{"formula": "BaNi2HfO6", "sg": "Pmna", "xc": "r2SCAN+U", "net magnetic moment μ [Bohr magnetons per atom]": 0.00}
{"formula": "ZnTi2GeS6", "sg": "Pmn21", "xc": "r2SCAN+rVV10", "net magnetic moment μ [Bohr magnetons per atom]": 0.00}
{"formula": "Ag4Se", "sg": "Pmn21", "xc": "r2SCAN+rVV10", "net magnetic moment μ [Bohr magnetons per atom]": 0.00}
{"formula": "chalcopyrite AgGaS2", "xc": "r2SCAN", "net magnetic moment μ [Bohr magnetons per atom]": 0.00}
{"formula": "YFeIr", "sg": "Cmcm", "xc": "r2SCAN", "net magnetic moment μ [Bohr magnetons per atom]": 0.00}
{"formula": "Sr2NbVO6", "sg": "I41/amd", "xc": "r2SCAN", "net magnetic moment μ [Bohr magnetons per atom]": 0.00}
{"formula": "La3O5", "sg": "P63/mcm", "xc": "r2SCAN", "net magnetic moment μ [Bohr magnetons per atom]": 0.00}
{"formula": "SrCdI4", "sg": "Cmcm", "xc": "r2SCAN+rVV10", "net magnetic moment μ [Bohr magnetons per atom]": 0.00}
{"formula": "BaTi2O4", "sg": "C2", "xc": "r2SCAN+U", "net magnetic moment μ [Bohr magnetons per atom]": 0.14}
{"formula": "NaPd2Al", "sg": "Fm-3m", "xc": "r2SCAN", "net magnetic moment μ [Bohr magnetons per atom]": 0.00}
{"formula": "TiNb2Fe4Al", "sg": "P4/mmm", "xc": "PBEsol", "remark": "the magnetic order is undecided", "net magnetic moment μ [Bohr magnetons per atom]": 0.00}
{"formula": "SrCaAgF5", "sg": "Immm", "xc": "r2SCAN", "net magnetic moment μ [Bohr magnetons per atom]": 0.00}
{"formula": "Mo2O5", "sg": "C2/c", "xc": "r2SCAN", "net magnetic moment μ [Bohr magnetons per atom]": 0.00}
{"formula": "CaTi(BO3)2", "sg": "R-3", "xc": "r2SCAN", "net magnetic moment μ [Bohr magnetons per atom]": 0.00}
{"formula": "Ni3Al4Ge3", "sg": "Im-3m", "xc": "r2SCAN", "net magnetic moment μ [Bohr magnetons per atom]": 0.00}
{"formula": "TmScS3", "sg": "R3c", "xc": "r2SCAN", "remark": "4f moments left out", "net magnetic moment μ [Bohr magnetons per atom]": 0.00}
{"formula": "Lu2RuO6", "sg": "P-1", "xc": "r2SCAN", "net magnetic moment μ [Bohr magnetons per atom]": 0.00}
{"formula": "lithium niobate-type ZnGeO3", "xc": "r2SCAN", "net magnetic moment μ [Bohr magnetons per atom]": 0.00}
{"formula": "Y3O4", "sg": "C2/m", "xc": "r2SCAN+rVV10", "net magnetic moment μ [Bohr magnetons per atom]": 0.00}
{"formula": "TaNbMoAu", "sg": "P4/nmm", "xc": "r2SCAN", "net magnetic moment μ [Bohr magnetons per atom]": 0.00}
{"formula": "AlSnAsO4", "sg": "P21", "xc": "r2SCAN+rVV10", "net magnetic moment μ [Bohr magnetons per atom]": 0.00}
{"formula": "Cu3O2", "sg": "Cmmm", "xc": "r2SCAN", "net magnetic moment μ [Bohr magnetons per atom]": 0.00}
{"formula": "Mn2Ti3N5", "sg": "P4/mmm", "xc": "r2SCAN", "net magnetic moment μ [Bohr magnetons per atom]": 0.17}
{"formula": "La6Cr6O17", "sg": "C2", "xc": "r2SCAN+U", "net magnetic moment μ [Bohr magnetons per atom]": 0.00}
{"formula": "Be2SeS", "sg": "I-42d", "xc": "r2SCAN", "net magnetic moment μ [Bohr magnetons per atom]": 0.00}
{"formula": "Ti3RuGa2Ge3", "sg": "P21/c", "xc": "r2SCAN", "net magnetic moment μ [Bohr magnetons per atom]": 0.00}
{"formula": "TiO(SO3)", "sg": "I-4", "xc": "r2SCAN+U+rVV10", "net magnetic moment μ [Bohr magnetons per atom]": 0.00}
{"formula": "Pb2Sb2Te3", "sg": "R-3m", "xc": "rev-vdW-DF2", "net magnetic moment μ [Bohr magnetons per atom]": 0.00}
{"formula": "Y2Cu2O5", "sg": "P42/m", "xc": "r2SCAN+U", "net magnetic moment μ [Bohr magnetons per atom]": 0.00}
{"formula": "MnNi6Be3Si2", "sg": "P4/mmm", "xc": "r2SCAN", "net magnetic moment μ [Bohr magnetons per atom]": 0.00}
{"formula": "K2Cd4MnO4(ClO4)(OH)8", "sg": "P1", "xc": "r2SCAN", "net magnetic moment μ [Bohr magnetons per atom]": 0.00}
{"formula": "BiMnO3", "sg": "Pc", "lab value": "BiMnO3 (phase not stated): saturation moment per atom 0.72 μB (polycrystal, bulk)", "xc": "r2SCAN+U", "net magnetic moment μ [Bohr magnetons per atom]": 0.80}